rutile TiO2, (101) film clamped to the lattice of SnO2, space group P1
functional: r2SCAN+rVV10
remark: not checked against measurements
oxygen character of the valence-band-edge states: 0.95
titanium character of the valence-band-edge states: 0.05
normalised weight w_Ti at the conduction band edge: 0.95
normalised weight w_O at the conduction band edge: 0.05

anatase TiO2 with 2 Ti replaced by W and 1 Ti vacancy per 16 f.u., lowest arrangement found, stress-free, space group C2
functional: r2SCAN+rVV10
remark: not checked against measurements
oxygen character of the valence-band-edge states: 0.97
normalised weight w_Ti at the conduction band edge: 0.81
normalised weight w_W at the conduction band edge: 0.14
normalised weight w_O at the conduction band edge: 0.05

perovskite SrZrO3 with 1 Zr replaced by In and 1 O by F in a supercell of 8 formula units, lowest arrangement found, stress-free, space group P1
functional: r2SCAN+rVV10
remark: not checked against measurements
oxygen character of the valence-band-edge states: 0.87
indium character of the valence-band-edge states: 0.09
normalised weight w_Zr at the conduction band edge: 0.87
normalised weight w_Sr at the conduction band edge: 0.07
normalised weight w_O at the conduction band edge: 0.06

perovskite SrTiO3 with 2 Er substituting for Ti and 1 O vacancy per 8 formula units, lowest arrangement found, stress-free, space group P1
functional: r2SCAN+rVV10
remark: not checked against measurements; 4f levels left out
oxygen character of the valence-band-edge states: 0.96
normalised weight w_Ti at the conduction band edge: 0.83
normalised weight w_O at the conduction band edge: 0.09
normalised weight w_Er at the conduction band edge: 0.05

perovskite SrHfO3:Zn,Nb (1 Zn_Hf + 2 Nb_Hf per 8 f.u.), lowest arrangement found, stress-free, space group P-1
functional: r2SCAN+rVV10
remark: not checked against measurements
oxygen character of the valence-band-edge states: 0.72
zinc character of the valence-band-edge states: 0.24
normalised weight w_Nb at the conduction band edge: 0.61
normalised weight w_Hf at the conduction band edge: 0.22
normalised weight w_O at the conduction band edge: 0.14

(B_Mg)_2(N_O)_2 in rock-salt MgO, 16-f.u. cell, lowest arrangement found, stress-free, space group Cc
functional: r2SCAN+rVV10
remark: not checked against measurements; the rock-salt cell is probably only metastable
oxygen character of the valence-band-edge states: 0.49
nitrogen character of the valence-band-edge states: 0.46
magnesium character of the valence-band-edge states: 0.05
normalised weight w_O at the conduction band edge: 0.42
normalised weight w_Mg at the conduction band edge: 0.35
normalised weight w_B at the conduction band edge: 0.13

(La, Sc) co-doped Ruddlesden-Popper Sr5Ti4O13 (1 La on Sr sites and 1 Sc on Ti sites per 2 formula units), lowest arrangement found, stress-free, space group P1
functional: r2SCAN+rVV10
remark: not checked against measurements
oxygen character of the valence-band-edge states: 0.95
normalised weight w_Ti at the conduction band edge: 0.95

perovskite SrZrO3 with 2 Er substituting for Zr and 1 O vacancy per 8 formula units, lowest arrangement found, stress-free, space group Pm
functional: r2SCAN+rVV10
remark: not checked against measurements; 4f levels left out
oxygen character of the valence-band-edge states: 0.87
erbium character of the valence-band-edge states: 0.09
normalised weight w_Er at the conduction band edge: 0.52
normalised weight w_Sr at the conduction band edge: 0.24
normalised weight w_O at the conduction band edge: 0.22

(111) rs-MgO/rs-BeO SL, 4 and 2 cation planes in turn, stress-free, space group P21/m
functional: r2SCAN+rVV10
remark: not checked against measurements
oxygen character of the valence-band-edge states: 0.98
normalised weight w_O at the conduction band edge: 0.52
normalised weight w_Mg at the conduction band edge: 0.38
normalised weight w_Be at the conduction band edge: 0.10

rutile TiO2 with 1 Lu for Ti and 1 F for O in 16 formula units, lowest arrangement found, stress-free, space group Cm
functional: r2SCAN+rVV10
remark: not checked against measurements; the rutile cell can't hold a distortion that may lower it; 4f levels left out
oxygen character of the valence-band-edge states: 0.97
normalised weight w_Ti at the conduction band edge: 0.95
normalised weight w_O at the conduction band edge: 0.05

BaTiO3 perovskite (2 N_O + 1 O vacancy per 8 f.u.), lowest arrangement found, stress-free, space group P1
functional: r2SCAN+rVV10
remark: not checked against measurements
oxygen character of the valence-band-edge states: 0.53
nitrogen character of the valence-band-edge states: 0.36
titanium character of the valence-band-edge states: 0.08
normalised weight w_Ti at the conduction band edge: 0.92
normalised weight w_O at the conduction band edge: 0.07

perovskite-type SrZrO3/BaZrO3 superlattice with (111) interfaces, 1 and 1 cation planes in turn, stress-free, space group Pmn21
functional: r2SCAN+rVV10
remark: not checked against measurements
oxygen character of the valence-band-edge states: 0.97
normalised weight w_Zr at the conduction band edge: 0.86
normalised weight w_O at the conduction band edge: 0.07

perovskite-phase SrHfO3 with Cd occupying 1 of the Sr sites in 8 formula units, stress-free, space group P-4m2
functional: r2SCAN+rVV10
remark: not checked against measurements
oxygen character of the valence-band-edge states: 0.95
normalised weight w_Cd at the conduction band edge: 0.43
normalised weight w_O at the conduction band edge: 0.33
normalised weight w_Hf at the conduction band edge: 0.16
normalised weight w_Sr at the conduction band edge: 0.08